According to optB86b-vdW, a neutral O vacancy in SrBi2O6 in P63/mcm (36-atom cell, from the pure elements) (remark: doubtful: it includes the strain energy of another functional's geometry) has a defect formation energy of 1.8 eV. According to vdW-DF-C09, a neutral Al-on-In antisite in InAl3N4 in P21 (32-atom cell, from the pure elements) (remark: doubtful: it includes the strain energy of another functional's geometry) has a defect formation energy of -3.2 eV. At the SevenNet-0 (machine-learned potential) level, a neutral tin self-interstitial (Sn_i) in Sn3BiTe4 in R-3m (relative to the pure elements, supercell of 32 atoms) shows a defect formation energy of 1.2 eV. At the DFT-PBEsol level, a neutral oxygen monovacancy (V_O) in CsTe2O6 in Fd-3m (relative to the pure elements, supercell of 36 atoms) shows a defect formation energy of 1.2 eV. At the r²SCAN+rVV10 level, a neutral boron monovacancy (V_B) in RaCuB2O5 in C2 (relative to the pure elements, supercell of 27 atoms) shows a defect formation energy of 9.3 eV. According to DFT-r2SCAN, a neutral zinc monovacancy (V_Zn) (site 6 of 7) in Zn7S6Te in R3m (relative to the pure elements, supercell of 42 atoms) has a defect formation energy of 2.8 eV. At the r²SCAN+D3(BJ)-ATM level, a neutral zirconium monovacancy (V_Zr) (3-fold site) in Zr3InN2 in P63/mmc (relative to the pure elements, supercell of 36 atoms) shows a defect formation energy of 2.7 eV. According to DFT (LDA), a neutral O interstitial in Heusler ZrAu2In in Fm-3m (32-atom cell, from the pure elements) (remark: doubtful: it includes the strain energy of another functional's geometry) has a defect formation energy of -2.0 eV. At the mBEEF level, a neutral Mo-on-W antisite (next to 3 Se and 3 Te) in W3MoSe4Te4 in P-6m2 (48-atom cell, from the pure elements) (remark: doubtful: it includes the strain energy of another functional's geometry) shows a defect formation energy of -0.6 eV. At the PET-OMat-S (machine-learned potential) level, a neutral selenium monovacancy (V_Se) (next to 1 Mo and 2 Ta) in a sheet of TaMoSe4 (relative to the pure elements, supercell of 36 atoms) shows a defect formation energy of 2.7 eV. At the TM level, a neutral hydrogen interstitial (H_i) in Fr2AgSbCl6 in Fm-3m (relative to the pure elements, supercell of 30 atoms) (remark: doubtful: it includes the strain energy of another functional's geometry) shows a defect formation energy of 2.3 eV. According to optB88-vdW, neutral barium on the calcium site (Ba_Ca) in BaCaZnIn in F-43m (relative to the pure elements, supercell of 32 atoms) (remark: doubtful: it includes the strain energy of another functional's geometry) has a defect formation energy of 0.1 eV.